With scalar-relativistic r2SCAN, we obtain for a pair of neutral Ge and Sr atoms in vacuum (lowest electronic state identified) a highest occupied orbital energy (0.7 Å apart) of -3.06 eV, a highest occupied orbital energy (0.8 Å apart) of -3.67 eV, a highest occupied orbital energy (0.9 Å apart) of -3.72 eV, a highest occupied orbital energy (1 Å apart) of -3.75 eV, a highest occupied orbital energy (1.1 Å apart) of -3.76 eV and a highest occupied orbital energy (1.2 Å apart) of -3.74 eV. With scalar-relativistic r2SCAN, we obtain for a pair of neutral Be and Lu atoms in vacuum (lowest electronic state identified) a highest occupied orbital energy (0.45 Å apart) of -4.57 eV, a highest occupied orbital energy (0.5 Å apart) of -4.32 eV, a highest occupied orbital energy (0.6 Å apart) of -3.96 eV, a highest occupied orbital energy (0.7 Å apart) of -3.77 eV, a highest occupied orbital energy (0.8 Å apart) of -3.74 eV and a highest occupied orbital energy (0.9 Å apart) of -3.80 eV. Calculations on a pair of neutral Kr and Lu atoms in vacuum (lowest electronic state identified) with scalar-relativistic r2SCAN yield a highest occupied orbital energy (1.4 Å apart) of -2.94 eV, a highest occupied orbital energy (1.5 Å apart) of -2.61 eV, a highest occupied orbital energy (1.6 Å apart) of -2.43 eV, a highest occupied orbital energy (1.8 Å apart) of -2.30 eV, a highest occupied orbital energy (2 Å apart) of -2.29 eV and a highest occupied orbital energy (2.2 Å apart) of -2.31 eV. With scalar-relativistic r2SCAN, we obtain for a pair of neutral Rb and Ru atoms in vacuum (lowest electronic state identified) a highest occupied orbital energy (0.7 Å apart) of -3.50 eV, a highest occupied orbital energy (0.8 Å apart) of -4.17 eV, a highest occupied orbital energy (0.9 Å apart) of -5.07 eV, a highest occupied orbital energy (1 Å apart) of -5.67 eV, a highest occupied orbital energy (1.1 Å apart) of -5.37 eV and a highest occupied orbital energy (1.2 Å apart) of -5.03 eV. With scalar-relativistic r2SCAN, we obtain for a pair of neutral He and Au atoms in vacuum (lowest electronic state identified) a highest occupied orbital energy (0.8 Å apart) of -3.68 eV, a highest occupied orbital energy (0.9 Å apart) of -3.87 eV, a highest occupied orbital energy (1 Å apart) of -4.11 eV, a highest occupied orbital energy (1.1 Å apart) of -4.38 eV, a highest occupied orbital energy (1.2 Å apart) of -4.67 eV and a highest occupied orbital energy (1.3 Å apart) of -4.93 eV. Calculations on an isolated pair of neutral Na and Cd atoms (lowest electronic state found) with scalar-relativistic r2SCAN yield a highest occupied orbital energy (0.5 Å apart) of -4.99 eV, a highest occupied orbital energy (0.6 Å apart) of -5.16 eV, a highest occupied orbital energy (0.7 Å apart) of -4.31 eV, a highest occupied orbital energy (0.8 Å apart) of -4.25 eV, a highest occupied orbital energy (0.9 Å apart) of -4.13 eV and a highest occupied orbital energy (1 Å apart) of -4.05 eV. Calculations on an isolated pair of neutral Nb and Lu atoms (lowest electronic state found) with scalar-relativistic r2SCAN yield a highest occupied orbital energy (0.8 Å apart) of -5.18 eV, a highest occupied orbital energy (0.9 Å apart) of -4.91 eV, a highest occupied orbital energy (1 Å apart) of -4.62 eV, a highest occupied orbital energy (1.1 Å apart) of -4.45 eV, a highest occupied orbital energy (1.2 Å apart) of -3.75 eV and a highest occupied orbital energy (1.3 Å apart) of -3.32 eV. With scalar-relativistic r2SCAN, we obtain for a pair of neutral Cr and Pb atoms in vacuum (lowest electronic state identified) a highest occupied orbital energy (1.3 Å apart) of -4.29 eV, a highest occupied orbital energy (1.4 Å apart) of -3.83 eV, a highest occupied orbital energy (1.5 Å apart) of -4.14 eV, a highest occupied orbital energy (1.6 Å apart) of -4.39 eV, a highest occupied orbital energy (1.8 Å apart) of -4.57 eV and a highest occupied orbital energy (2 Å apart) of -4.32 eV. With scalar-relativistic r2SCAN, we obtain for an isolated pair of neutral Na and Sc atoms (lowest electronic state found) a highest occupied orbital energy (0.4 Å apart) of -5.07 eV, a highest occupied orbital energy (0.45 Å apart) of -4.83 eV, a highest occupied orbital energy (0.5 Å apart) of -3.80 eV, a highest occupied orbital energy (0.6 Å apart) of -2.72 eV, a highest occupied orbital energy (0.7 Å apart) of -4.05 eV and a highest occupied orbital energy (0.8 Å apart) of -4.04 eV. Calculations on a pair of neutral Co and Sb atoms in vacuum (lowest electronic state identified) with scalar-relativistic r2SCAN yield a highest occupied orbital energy (1.3 Å apart) of -4.50 eV, a highest occupied orbital energy (1.4 Å apart) of -4.22 eV, a highest occupied orbital energy (1.5 Å apart) of -4.70 eV, a highest occupied orbital energy (1.6 Å apart) of -4.78 eV, a highest occupied orbital energy (1.8 Å apart) of -4.71 eV and a highest occupied orbital energy (2 Å apart) of -4.74 eV. With scalar-relativistic r2SCAN, we obtain for a pair of neutral Fe and I atoms in vacuum (lowest electronic state identified) a highest occupied orbital energy (2.2 Å apart) of -4.28 eV. With scalar-relativistic r2SCAN, we obtain for an isolated pair of neutral Ru and Au atoms (lowest electronic state found) a highest occupied orbital energy (1.5 Å apart) of -4.25 eV, a highest occupied orbital energy (1.6 Å apart) of -4.20 eV, a highest occupied orbital energy (1.8 Å apart) of -3.64 eV, a highest occupied orbital energy (2 Å apart) of -3.84 eV, a highest occupied orbital energy (2.2 Å apart) of -4.09 eV and a highest occupied orbital energy (2.4 Å apart) of -4.34 eV. Calculations on a pair of neutral Y and Os atoms in vacuum (lowest electronic state identified) with scalar-relativistic r2SCAN yield a highest occupied orbital energy (1.4 Å apart) of -3.09 eV, a highest occupied orbital energy (1.5 Å apart) of -3.27 eV, a highest occupied orbital energy (1.6 Å apart) of -3.51 eV, a highest occupied orbital energy (1.8 Å apart) of -3.71 eV and a highest occupied orbital energy (2 Å apart) of -4.03 eV. Calculations on a pair of neutral Ga and In atoms in vacuum (lowest electronic state identified) with scalar-relativistic r2SCAN yield a highest occupied orbital energy (0.7 Å apart) of -6.69 eV, a highest occupied orbital energy (0.8 Å apart) of -7.18 eV, a highest occupied orbital energy (0.9 Å apart) of -6.35 eV, a highest occupied orbital energy (1 Å apart) of -5.43 eV, a highest occupied orbital energy (1.1 Å apart) of -5.46 eV and a highest occupied orbital energy (1.2 Å apart) of -5.61 eV. With scalar-relativistic r2SCAN, we obtain for a pair of neutral Y and Ag atoms in vacuum (lowest electronic state identified) a highest occupied orbital energy (0.3 Å apart) of -4.26 eV, a highest occupied orbital energy (0.35 Å apart) of -3.74 eV, a highest occupied orbital energy (0.4 Å apart) of -3.04 eV, a highest occupied orbital energy (0.45 Å apart) of -3.88 eV, a highest occupied orbital energy (0.5 Å apart) of -3.95 eV and a highest occupied orbital energy (0.6 Å apart) of -3.32 eV. With scalar-relativistic r2SCAN, we obtain for an isolated pair of neutral Sc and Ag atoms (lowest electronic state found) a highest occupied orbital energy (1.2 Å apart) of -3.83 eV, a highest occupied orbital energy (1.3 Å apart) of -3.35 eV, a highest occupied orbital energy (1.4 Å apart) of -3.19 eV, a highest occupied orbital energy (1.5 Å apart) of -3.25 eV, a highest occupied orbital energy (1.6 Å apart) of -3.27 eV and a highest occupied orbital energy (1.8 Å apart) of -3.28 eV. With scalar-relativistic r2SCAN, we obtain for a pair of neutral Fe and Tl atoms in vacuum (lowest electronic state identified) a highest occupied orbital energy (0.35 Å apart) of -2.21 eV, a highest occupied orbital energy (0.4 Å apart) of -2.55 eV, a highest occupied orbital energy (0.45 Å apart) of -3.29 eV, a highest occupied orbital energy (0.5 Å apart) of -4.82 eV, a highest occupied orbital energy (0.6 Å apart) of -5.17 eV and a highest occupied orbital energy (0.7 Å apart) of -4.76 eV. With scalar-relativistic r2SCAN, we obtain for a pair of neutral Zn and Kr atoms in vacuum (lowest electronic state identified) a highest occupied orbital energy (1.2 Å apart) of -3.66 eV, a highest occupied orbital energy (1.3 Å apart) of -3.70 eV, a highest occupied orbital energy (1.4 Å apart) of -3.75 eV, a highest occupied orbital energy (1.5 Å apart) of -3.81 eV, a highest occupied orbital energy (1.6 Å apart) of -3.88 eV and a highest occupied orbital energy (1.8 Å apart) of -4.11 eV. Calculations on a homonuclear pair of neutral chromium atoms in isolation (lowest electronic state identified) with scalar-relativistic r2SCAN yield a highest occupied orbital energy (1.1 Å apart) of -3.97 eV, a highest occupied orbital energy (1.2 Å apart) of -4.06 eV, a highest occupied orbital energy (1.3 Å apart) of -4.15 eV, a highest occupied orbital energy (1.4 Å apart) of -4.30 eV, a highest occupied orbital energy (1.5 Å apart) of -4.44 eV and a highest occupied orbital energy (1.6 Å apart) of -4.57 eV. With scalar-relativistic r2SCAN, we obtain for a pair of neutral In and Tl atoms in vacuum (lowest electronic state identified) a highest occupied orbital energy (2.6 Å apart) of -4.02 eV. Calculations on a pair of neutral K and W atoms in vacuum (lowest electronic state identified) with scalar-relativistic r2SCAN yield a highest occupied orbital energy (2.2 Å apart) of -3.40 eV, a highest occupied orbital energy (2.4 Å apart) of -3.27 eV, a highest occupied orbital energy (2.6 Å apart) of -3.20 eV and a highest occupied orbital energy (2.8 Å apart) of -3.16 eV. With scalar-relativistic r2SCAN, we obtain for a pair of neutral N and Mn atoms in vacuum (lowest electronic state identified) a highest occupied orbital energy (0.9 Å apart) of -3.52 eV, a highest occupied orbital energy (1 Å apart) of -3.81 eV, a highest occupied orbital energy (1.1 Å apart) of -3.82 eV, a highest occupied orbital energy (1.2 Å apart) of -3.91 eV, a highest occupied orbital energy (1.3 Å apart) of -3.98 eV and a highest occupied orbital energy (1.4 Å apart) of -4.41 eV. Calculations on an isolated pair of neutral Si and Zr atoms (lowest electronic state found) with scalar-relativistic r2SCAN yield a highest occupied orbital energy (0.5 Å apart) of -4.23 eV, a highest occupied orbital energy (0.6 Å apart) of -4.39 eV, a highest occupied orbital energy (0.7 Å apart) of -4.35 eV, a highest occupied orbital energy (0.8 Å apart) of -4.36 eV, a highest occupied orbital energy (0.9 Å apart) of -3.98 eV and a highest occupied orbital energy (1 Å apart) of -3.90 eV. With scalar-relativistic r2SCAN, we obtain for a pair of neutral Ti and Lu atoms in vacuum (lowest electronic state identified) a highest occupied orbital energy (0.3 Å apart) of -5.40 eV, a highest occupied orbital energy (0.35 Å apart) of -5.34 eV, a highest occupied orbital energy (0.4 Å apart) of -4.94 eV, a highest occupied orbital energy (0.45 Å apart) of -4.91 eV, a highest occupied orbital energy (0.5 Å apart) of -4.88 eV and a highest occupied orbital energy (0.6 Å apart) of -4.66 eV.